At the PET-OMat-S (machine-learned potential) level, InBi2Ga3N6 (P31m) shows an elastic constant C11 of 186.9 GPa, an elastic constant C12 of 66.82 GPa, an elastic constant C13 of 69.31 GPa, an elastic constant C33 of 179.9 GPa and an elastic constant C44 of -9.19 GPa.